| Compound | Symmetry | System | Functional | Remark | Result |
|---|---|---|---|---|---|
| Si | Fd-3m | Mg on Si's site at the perfect screw dislocation, Burgers vector 1/2⟨110⟩, line along ⟨110⟩, core structure: glide set, reconstructed with a double period, one defect per 15.4 Å of line | r2SCAN | this method missed its lab check | Eb to the dislocation (Eb > 0 attractive), EF at midgap, q_core = 0, q_bulk = -1 1.29 eV; Eb to the dislocation (q = 0, Eb > 0 attractive) 1.41 eV; Eb to the dislocation (q = -1, Eb > 0 attractive) 1.19 eV |
| zinc oxide | - | nitrogen at the oxygen position (NO), charge +1, 2 unpaired electrons, no free-carrier scattering, 1e20 defects/cm³, averaged over directions | r2SCAN + T-matrix and Boltzmann transport | this method missed its lab check on dopants that give free carriers; leaves out scattering by the defect's spin or reorientation; sensitive to a small gap between the defect's levels | κL (300 K, defect mass perturbation only) 48.1 W/(m·K) |